{"compound": "the gas-phase dissociative electron attachment e⁻ + Zn(OEt) → Zn + OEt⁻", "method": "B2GP-PLYP-D3(BJ)//ωB97X-D3(BJ)", "remark": "not checked against measurements", "thermochemical threshold energy at 0 K [eV]": -0.40}
{"compound": "surface reaction H2_ads → 2 H_ads at the Al/Ni-terminated (110) surface of NiAl", "method": "optB88-vdW//rev-vdW-DF2", "remark": "the same calculation in rev-vdW-DF2 missed its lab check; DFT didn't follow the whole path", "activation barrier from the adsorbed reactant [eV]": 0.33, "energy of the transition state relative to the gas-phase reactant [eV]": 0.28}
{"compound": "few-layer MoS2 (N = 4, stacking order AbA BcB CbC BaB)", "system": "sites lettered from the bottom, anions in capitals", "method": "r2SCAN+rVV10", "lattice constant (fixed at the lone layer's) [Å]": 3.171}
{"compound": "gas-phase dissociative electron attachment e⁻ + Rh(PMe3) → Rh⁻ + PMe3", "method": "r2SCAN-D4//ωB97X-D3(BJ)", "remark": "not checked against measurements; an atom's spin-orbit lowering may be too small", "thermochemical threshold energy at 0 K [eV]": 1.27}
{"compound": "NHNH adsorbed on N/Ti-terminated TiN(100)", "method": "detailed balance with unit sticking on rev-vdW-DF2", "remark": "this method missed its lab check on binding energies", "log10 of the desorption rate constant in s⁻¹ (200 °C)": -3.9, "log10 of the desorption rate constant in s⁻¹ (300 °C)": -0.3, "log10 of the desorption rate constant in s⁻¹ (400 °C)": 2.2}
{"compound": "Zr5Pd9P7 (zirconium palladium phosphide)", "space_group": "Amm2", "system": "r2SCAN structure, axes a < c < b", "method": "r2SCAN meta-GGA", "mean Fermi velocity [×10⁵ m/s]": 2.33}
{"compound": "atomic O adsorbed on bare rutile SnO2(110)", "system": "coverage 0.78 per nm²", "method": "rev-vdW-DF2//r2SCAN+rVV10", "remark": "not checked against measurements; depends on the slab's thickness", "adsorption energy (negative if bound) [eV]": -2.60, "adsorption energy (against half a free O2 molecule) [eV]": 0.48}
{"compound": "bare W(110) slab", "system": "reaction HfCp(NMe2)3 → C11H22HfN3* + H* (by C-H scission; HfCp(NMe2)3 = (cyclopentadienyl)tris(dimethylamido)hafnium) at a full inhibitor layer of CF3COOH (bound by CF3COOH → C2OF3* + O* + ½ H2; 3.4 per nm²), less one molecule per cell,, 1.48 nm² cell, gas at 10 Pa", "method": "transition-state theory on optB88-vdW//r2SCAN+rVV10", "remark": "not checked against measurements; a product has no bond to the surface, and might desorb; assumes that the H is carried off; with estimated vibrations", "log10 of the net rate per site in s⁻¹, ignoring competing reactions (150 °C)": 4.1, "log10 of the net rate per site in s⁻¹, ignoring competing reactions (250 °C)": 4.1, "log10 of the net rate per site in s⁻¹, ignoring competing reactions (350 °C)": 4.0}
{"compound": "monoclinic ZrO2", "system": "diffusion of interstitial Cu, path: the lowest for long-range travel within one plane, charge +1", "method": "HSE06 hybrid DFT", "remark": "not checked against measurements", "migration barrier [eV]": 1.77, "migration volume (positive if pressure raises the barrier) [Å³]": 7.0, "slope of the migration barrier with tensile biaxial strain in the (001) plane [meV/%]": -108, "slope of the migration barrier with tensile strain under uniaxial stress along [100] [meV/%]": -30}
{"compound": "amorphous multicomponent oxide with In, Ga and Zn cations in a mole ratio of 1:4:1", "system": "O atom (bonded to 3 Ga and 1 Zn; 3.21 Å from the defect) at an O vacancy holding two H (charge +2; as one H on metal and a hydroxyl; the missing O was bonded to 1 In and 2 Ga; nearest metals Ga at 1.6 Å, Ga at 2.0 Å, In at 2.6 Å, Ga at 3.2 Å and Ga at 3.3 Å)", "method": "LAK on r2SCAN geometries", "remark": "such values missed their lab check; a learned potential made the glass", "quadrupole coupling C_Q of ¹⁷O [MHz]": 0.63}
{"compound": "amorphous In-Ga-Zn oxide (In:Ga:Zn = 3:1:2)", "system": "O atom (bonded to 2 In and 2 Ga at 1.91 to 2.28 Å), defect-free, quenched sample 2", "method": "r2SCAN with semicore states", "remark": "such values missed their lab check; a learned potential made the glass", "quadrupole coupling C_Q of ¹⁷O [MHz]": -2.60}
{"compound": "freestanding Hf0.5Zr0.5O2 membrane with (110) faces and 6 cation layers, derived from the tetragonal P42/nmc polymorph", "system": "indexed on a 3.6 × 3.6 × 5.2 Å cell, Hf and Zr in alternate planes, with 1 H2O taken up on each face per 26 Å² cell", "method": "r2SCAN+rVV10", "remark": "not checked against measurements; it may have no barrier to the lower form; sensitive to the arrangement of H; only metastable; the k-mesh can miss a band edge", "ionisation energy (mean of both faces) [eV]": 6.77, "electron affinity (mean of both faces) [eV]": 2.60, "calculated band gap (counting any surface states) [eV]": 4.16}
{"compound": "oxidative reaction of CH3C(O)OOH with the Si–Si linkage of the silicon model cluster Si(SiH3)2(OH)–SiH3 in aqueous medium", "system": "3 further explicit waters, etchant at 1 mol/L, multistep oxidation", "method": "PBE0-D3(BJ)/SMD//B3LYP-D4", "remark": "this method missed its lab check; the change with temperature is unreliable", "log10 of the Eyring rate per bond in s⁻¹ (80 °C, 1 mol/L of etchant)": -1.6}
{"compound": "amorphous SiO2 with 4.1 OH/nm²", "system": "reaction O-H* + Hf(MeCp)2Me2 → O-Hf(MeCp)2Me* + CH4 (Hf(MeCp)2Me2 = dimethylbis(methylcyclopentadienyl)hafnium) at a full inhibitor layer of acetic acid (bound by AcOH + OH* → C2H3O2* + H2O; 3.4 per nm²), less one molecule per cell,, 1.45 nm² cell", "method": "rev-vdW-DF2//r2SCAN+rVV10", "remark": "not checked against measurements; an unconfirmed saddle; one patch of a glass that a learned potential made; the slab has a lower form", "transition-state energy (relative to the separated reactants) [eV]": 0.01, "activation barrier (from the adsorbed state) [eV]": 0.72, "shift of the transition-state energy by the inhibitor (inhibited less uninhibited surface, each at its best site) [eV]": 0.46}
{"compound": "single adsorbed molybdenum atom on (100)-oriented copper strained 1.5% in biaxial tension", "method": "r2SCAN+rVV10", "remark": "not checked against measurements", "hopping diffusion barrier in the easiest direction [eV]": 0.457, "barrier for exchange with a surface atom [eV]": 0.774}
{"compound": "non-crystalline InGaZnO4 formed by cooling at 270 kelvin per picosecond", "system": "O atom (bonded to 2 In, 1 Ga and 1 Zn; 3.24 Å from the defect) at an O vacancy (charge 0; the missing O was bonded to 2 In and 2 Zn; nearest metals Zn at 1.5 Å, Zn at 1.9 Å, In at 1.9 Å, In at 2.4 Å and Ga at 3.5 Å)", "method": "r2SCAN meta-GGA", "remark": "not checked against measurements; a learned potential made the glass; with the core hole its sign may differ", "initial-state O 1s binding-energy shift (relative to its element's mean in the defect-free film) [eV]": -0.08, "initial-state O 1s binding-energy shift (relative to the same atom without the defect) [eV]": 0.03}
{"compound": "interstitial H at the Σ5(310)[001] STGB in CsCl-type RuAl", "system": "1.18 solute atoms per nm²", "method": "r2SCAN meta-GGA", "remark": "not checked against measurements", "segregation energy from the same sort of site in bulk RuAl (negative if bound) (most stable site) [eV]": -0.46}
{"compound": "bare TiN(100) against amorphous SiO2 terminated by 4.1 OH per nm²", "system": "initial uptake of tricarbonyl(trimethylenemethane)ruthenium after the inhibitor 1,2,4-triazole (100 Pa; a layer with a one-molecule gap in each cell wherever it stays), precursor at 10 Pa", "method": "transition-state theory on rev-vdW-DF2//r2SCAN+rVV10 (no better than guessing on published processes)", "remark": "this method missed its lab check on sticking probabilities; first steps on ideal surfaces, not a film's selectivity; one patch of a glass that a learned potential made; the limits are for a further step that takes 1 s or no time; the reference surface relaxed to a lower form; the slab has a lower form; this approach missed its lab check on selectivity; uptake on TiN(100) may be too low", "lower limit of log10 of the uptake rate on TiN(100) over that on SiO2 (250 °C)": -6.2, "lower limit of log10 of the uptake rate on TiN(100) over that on SiO2 (350 °C)": -5.3, "upper limit of log10 of the uptake rate on TiN(100) over that on SiO2 (250 °C)": -3.9, "upper limit of log10 of the uptake rate on TiN(100) over that on SiO2 (350 °C)": -1.3}
{"compound": "process Hf(NH2)Cl3(a) → Hf(HCl)(NH)Cl2(a) at the Hf/N-terminated HfN(100) surface", "method": "harmonic transition-state theory on rev-vdW-DF2", "remark": "this method missed its lab check on barriers; the program warned about an electronic state", "log10 of the forward rate constant in s⁻¹ (200 °C)": -16.2, "log10 of the forward rate constant in s⁻¹ (300 °C)": -10.8, "log10 of the forward rate constant in s⁻¹ (400 °C)": -7.0, "log10 of the backward rate constant in s⁻¹ (300 °C)": 11.8}
{"compound": "Si2N2O", "space_group": "Cmc21", "system": "P atom occupying a Si lattice site, charge +1, atom: O with 1 P at 1.56 Å and 1 Si at 1.69 Å, 1.6 Å from the defect", "method": "r2SCAN meta-GGA", "Bader charge of O (ground state) [e]": -1.60, "change in the Bader charge of O (from the perfect crystal) [e]": 0.04}
{"compound": "H adatom overlayer on Rh(211)", "system": "1.07 nm² cell", "method": "r2SCAN+rVV10//rev-vdW-DF2", "remark": "the slab's lower magnetic state isn't used", "mean formation energy per adsorbate (0.9 per nm², against H2(g)) [eV]": -0.68, "mean formation energy per adsorbate (5.6 per nm², against H2(g)) [eV]": -0.68, "mean formation energy per adsorbate (9.4 per nm², against H2(g)) [eV]": -0.62, "mean formation energy per adsorbate (11.2 per nm², against H2(g)) [eV]": -0.61, "mean formation energy per adsorbate (13.1 per nm², against H2(g)) [eV]": -0.60, "mean formation energy per adsorbate (16.9 per nm², against H2(g)) [eV]": -0.59}
{"compound": "exchange reaction SiF4(g) + AlH(CH3)2(g) → SiHF3(g) + Al(CH3)2F(g)", "method": "ωB97X-D3(BJ)", "transition-state entropy at 298 K and 1 bar (relative to the separated reactants, singlet path, step 1 of 2) [J/(mol K)]": -155.1, "zero-point contribution to the transition-state enthalpy (relative to the separated reactants, singlet path, step 1 of 2) [kJ/mol]": 5.2}
{"compound": "extra H atom at an interstitial site near the amorphous HfO2/amorphous SiO2 interface", "system": "4.0 Å into the amorphous HfO2 from interface 2, bonded to 1 O at charge +1, bonded to 3 Hf at charge -1", "method": "HSE06 hybrid DFT", "remark": "one site in one model", "net spin moment (charge state +1) [μB]": 0.00, "length of the H atom's shortest bond, to O (charge state +1) [Å]": 0.974, "intrinsic atomic orbital (IAO) charge of the H atom (charge state +1) [e]": 0.39}
{"compound": "PtI3⁺ (rearranged) + I + 2e⁻ channel in the electron ionization of gas-phase PtI4", "method": "CCSD(T)//ωB97X-D3(BJ)", "remark": "not checked against measurements; a ground state's spin is unsure", "thermochemical threshold energy at 0 K [eV]": 9.69}